Computed values

monoclinic C5H5FBrN in No. 11, at p = 6 GPa by DFT (LDA) => hole mass (harmonic mean over directions) 1.838 m_e
CO2-III, at p = 4 GPa by rVV10 => hole mass (harmonic mean over directions) 2.160 m_e